First-principles data

With mBJ, we obtain for Zn5S4Se (space group I-4m2) (-2.4% biaxial strain in the (001) plane) a conduction-band effective mass of 0.26 m_0.
Calculations on hexagonal manganese diboride (space group P6/mmm) (-1.2% biaxial strain in the (11-20) plane) with optB88-vdW (remark: not the ground state) yield a magnetic moment per atom of 0.58 Bohr magnetons per atom. In the lab, unstrained MnB2 (P6/mmm) shows a saturation moment per atom of 0.19 μB (per Mn atom, corrected for Mn3B4 impurity).